Simulation summary

compound; symmetry; system; method; remark; result
vacant N site close to the coherent, pseudomorphic Al0.5Ga0.5N/GaN(0001) interface; -; 6.2 Å inside GaN from its N-polar (000-1) interface with Al0.5Ga0.5N (interface 2), bonded to 4 Ga; HISS; "one site in one model; a metastable level in HSE06; the same calculation in HSE06 missed its lab check"; "(+3/+2) charge transition level above the VBM of GaN 0.90 eV; (+2/+1) charge transition level above the VBM of GaN 0.85 eV"
non-crystalline In–Ga–Zn oxide with [In]:[Ga]:[Zn] = 1:2:1; -; "O vacancy holding one H (charge 0; as H on metal; the missing O was bonded to 1 In, 2 Ga and 1 Zn; nearest metals Ga at 1.7 Å, In at 1.8 Å, Ga at 2.1 Å, Zn at 2.6 Å and Zn at 3.6 Å)"; HSE06; "not checked against measurements; a learned potential made the glass"; energy relative to the average of the states with one more and one fewer electron (positive means this form is never stable) 0.62 eV
a-HfO2 on a-Al2O3; -; "O atom (bonded to 3 Hf at 2.04 to 2.36 Å; 4.7 Å from the defect's centre; 3.3 Å into the amorphous HfO2 from the interface) at an O vacancy (charge 0; 4.1 Å into the amorphous HfO2 from the interface) in a stack"; PBEsol ΔSCF on HSE06 geometries; "atoms' shifts narrowly missed their lab check; one small model of the interface"; "O 1s core-level shift relative to the same atom in the defect-free structure -0.06 eV; O 1s initial-state shift referenced to the same atom without the defect -0.01 eV; screening part of the defect-induced O 1s core-level shift (same atom, with vs. without the defect) -0.05 eV"
gas-phase dissociation Hf(MeCp)Me → HfMe + MeCp; -; -; r2SCAN-D4//ωB97X-D3(BJ); not checked against measurements; bond dissociation energy at 0 K 4.28 eV
In_3 adsorbed on the (2×2) O(hcp)/Ru(0001) surface at 0.25 ML O coverage; -; most stable three-dimensional or standing geometry; r2SCAN+rVV10; "the slab's magnetism may be an artefact; the heaped form may be barely stable, or a saddle"; "shortest In-In bond length in the cluster 3.02 Å; shortest adsorbate–Ru(surface) distance 2.70 Å; total Bader charge of the cluster 1.00 e; ms of the cluster (Hirshfeld, net) 0.0 μ_B; E_adh, frozen free-cluster reference (positive = bound) 5.34 eV"
titanium aluminide (TiAl); P4/mmm; substrate-free layer, 1.83 nm thick, parallel to the (001) plane, 9 atomic layers thick, Al-terminated on both sides, indices refer to the four-atom unit cell; PBEsol on rescaled r2SCAN geometries; not checked against measurements; "per-atom excess energy E_exc vs. bulk (0 K, extra atoms vs. Al metal) 0.152 eV per atom; E_excess/A_nominal at 0 K (surplus atoms vs. metallic Al) 1.40 J/m^2"
α-quartz silica; P3221; N atom occupying an O lattice site neighboring a P atom occupying a Si lattice site (N_O–P_Si), charge +1, spin 1/2, about C1 symmetry, nucleus: N with 1 P at 1.62 Å and 1 Si at 1.75 Å, part of the defect and with the most spin; r2SCAN on HSE06 geometries; in a test radical the isotropic part was over 25% off the all-electron value; "¹⁴N Fermi contact hyperfine constant 50.4 MHz; ¹⁴N dipolar HFCC A_dip (A∥ = A_iso + 2A_dip) 39.4 MHz"
alpha-aluminum oxide; R-3c; C atom occupying an Al lattice site neighboring an Al vacancy (C_Al–V_Al), charge -2, atom: C with 3 O at 1.29 Å, part of the defect; PBEsol ΔSCF on r2SCAN geometries; "such values missed their lab check; less sure, as charge may have moved towards the hole"; ΔEB(C 1s) relative to C_Al (q = +1) -0.93 eV
pair of neutral Be and As atoms in vacuum; -; lowest state found, a positive value means As is the positive end of the dipole; scalar-relativistic r2SCAN; -; "μ at 0.35 Å separation 3.88 D; μ at 0.4 Å separation 3.38 D; μ at 0.45 Å separation 2.02 D; μ at 0.5 Å separation 1.19 D; μ at 0.6 Å separation 0.85 D; μ at 0.7 Å separation 0.87 D"
Zr5Sn3B; P63/mcm; r2SCAN-optimized geometry; LAK; -; "G/A (ballistic) across (0001) 0.463 ×10¹⁵ S/m²; G/A (ballistic) across (10-10) 0.182 ×10¹⁵ S/m²; G/A (ballistic) across (11-20) 0.187 ×10¹⁵ S/m²; G/A (ballistic) across (10-11) 0.399 ×10¹⁵ S/m²"
hydroxylated m-HfO2(001) (7.6 bridging OH nm⁻²) after exchange of 5.7 OH nm⁻² for F; -; removal of one surface atom as HfF4(g), surface unit cell of 1.05 nm²; HSE06//r2SCAN+rVV10; "not checked against measurements; an upper bound"; energy required for removal at the least strongly held site found, any ligands being taken from the surface 4.97 eV
sinoite (disilicon dinitride oxide); -; Sn atom occupying a Si lattice site (Sn_Si), M_tot = 1 μ_B at q = -1, M_tot = 0 μ_B at q = -2; HSE06; one charge is never the lowest (negative U); "(2-/1-) thermodynamic transition level above the valence band edge 4.41 eV; (2-/1-) thermodynamic transition level below the conduction band edge 2.18 eV"
Mo(C2H5)F5* → Mo(C2H4)F5* + H* on Mo(110); -; -; harmonic transition-state theory on rev-vdW-DF2; "this method missed its lab check on barriers; only an estimate, as no saddle converged; a reactant or product has no intact minimum"; 300 °C reverse rate constant per site at unit coverages, log10(k/s⁻¹) 4.8
Cu(dmap)2 adsorbed on Al-terminated θ-CuAl2(001) precovered with 21.9 Cu per nm²; -; 1.83 nm² cell, dmap: 1-dimethylamino-2-propoxide; rev-vdW-DF2; "the surface itself rearranges; a bond is so stretched that an adsorbate may be little more than its pieces; the layer has a lower arrangement that the search missed; the layer is metastable"; "net atoms-in-molecules (AIM) charge of the adsorbate -0.74 e; adsorption-induced work function change -1.23 eV; maximum harmonic vibrational wavenumber of the adsorbate 3061 cm-1"
F in place of one Si atom in the top plane of the Si-terminated C54-TiSi2(111) surface; -; axes a < b < c, F relaxes off the site; rev-vdW-DF2; the clean surface is partly reconstructed; "height of F relative to the top atomic plane of the clean surface 0.65 Å; F off-centering distance 1.73 Å; shortest F–Si distance 1.79 Å; shortest F–Ti distance 2.16 Å; net charge on fluorine (Bader partitioning) -0.85 e; maximum atomic displacement d_max in the host 0.27 Å"
bare (100) face of TiN; -; "reaction [C2H5O]* + HfCl4 → Cl* + [C2H5O]HfCl3 at a full inhibitor layer of ethanol (bound by EtOH → C2H5O* + ½ H2; 6.7 per nm²), less one molecule per cell,, 1.78 nm² supercell, gas pressure 10 Pa"; transition-state theory on rev-vdW-DF2//r2SCAN+rVV10; "not checked against measurements; from a constrained structure, not a true saddle; the constraint may raise the top; the products lie above the transition state; with estimated vibrations"; "Arrhenius Ea of the reaction from the adsorbed state at 250 °C 0.53 eV; log10 of the surface reaction rate constant relative to the adsorbed state, k in s⁻¹, T = 250 °C 7.6; log10 of the reaction probability at 250 °C -5.7"
free-standing rutile (P42/mnm) TiO2(100) slab with 6 cation layers; -; 2 added O per 54 Å² on each face, bound as peroxide, 2×2 supercell; r2SCAN+rVV10; not checked against measurements; "modulus of the in-plane polar displacement uIP (cations relative to anions, slab centre) 0.076 Å; mid-film cation–anion polar displacement (out-of-plane magnitude) 0.000 Å"
non-crystalline In–Ga–Zn oxide with [In]:[Ga]:[Zn] = 10:1:1; -; "O atom (bonded to 3 In; 2.63 Å from the defect) at interstitial H (charge -1; as H on metal; nearest metals In at 1.9 Å, In at 1.9 Å, In at 2.4 Å, Zn at 2.7 Å and In at 3.0 Å)"; r²SCAN; "such values missed their lab check; a learned potential made the glass; usually not the lowest form at this charge"; "nuclear quadrupole coupling constant C_Q of ¹⁷O 4.51 MHz; η (EFG) 0.49"
a free-standing (112) film of 8 cation layers cut from tetragonal (P42/nmc) ZrO2; -; indexed on a 3.6 × 3.6 × 5.2 Å cell, with 1 × (O added as a peroxide) on each face per 37 Å² cell; r2SCAN+rVV10; "not checked against measurements; rough"; triplet energy relative to the singlet 3.5 eV
the gas-phase dissociative electron attachment e⁻ + PtF → Pt⁻ + F; -; -; r2SCAN-D4//ωB97X-D3(BJ); not checked against measurements; thermochemical reaction threshold ΔE(0 K) 1.53 eV
an isolated pair of neutral In and Ta atoms; -; lowest electronic state found, spin-unrestricted; scalar-relativistic Hartree-Fock; unlike r2SCAN's; "2M_S at R = 0.6 Å 4; 2M_S at R = 0.8 Å 4; 2M_S at R = 0.9 Å 4; 2M_S at R = 1.8 Å 6"
TiAlN2; I41/amd; Si atom occupying an Al lattice site (Si_Al), ordered alloy; r²SCAN; not checked against measurements; Si impurity formation energy, referenced to bulk Si and bulk Al 2.55 eV
H_i near the a-ZrO2/a-Al2O3 interface; -; amorphous Al2O3 layer, 1.7 Å away from interface 1, bonded to 1 oxygen when the charge is +1 and to 1 aluminum when it is -1, Fermi level at the top of the valence band of amorphous ZrO2, with respect to H2 molecules; HSE06; "one site in one model; the H stays a proton, with its electrons on the stack's own atoms; not checked against measurements"; formation energy (q = 0) 1.36 eV
oxygen vacancy in amorphous In–Zn–O (In:Zn = 1:2); -; model 6 (156 atoms/cell), Fermi level at EC, reservoir ½O2; DD-PBE0; "a learned potential made the glass; not checked against measurements"; "E_form (q = +2, most stable site) 2.64 eV; E_form (q = 0, most stable site) 2.83 eV"